We ran PET-OMat-S (machine-learned potential) on Cu4CaCdSi2Te8 [Amm2, orthorhombic] and found that its B0 is 45 GPa.